Computed values

Within DFT (LDA), ordered Ge₁.₅Si₁.₅N₄ in Cc, no. 9 (remark: doubtful: it includes the strain energy of another functional's geometry) is found to have a heat of formation of -1.0 eV per atom.
MoPb₂ in P6₂22, no. 180 was studied in DFT-r2SCAN, where its heat of formation equals 0.7 eV per atom.
Within vdW-DF-C09, MgCdZnO₃ in P3m1, no. 156 (remark: doubtful: it includes the strain energy of another functional's geometry) is found to have a heat of formation of -1.8 eV per atom.
Sb₂SSeI₂ in Pmc2₁, no. 26 was studied in MACE-MPA-0+D3(BJ) (machine-learned potential), where its heat of formation equals -0.5 eV per atom.